Simulation summary

At the HSE06 level, K2H(CN) [R3m] shows a computed VBM–CBM gap of 4.68 eV.